DFT results

Cu₄Re₃O₁₃ (space group P4̄2m, tetragonal); DFT-r2SCAN; net moment 0.05 μB per atom
LiLuO2 (space group Fd-3m); DFT-r2SCAN; net moment 0.00 μB per atom